Simulation summary

Al3Ge2Ni5 (P4/mmm) | PBEsol | density of states within about 0.2 eV of the Fermi level: 0.425 states/eV per atom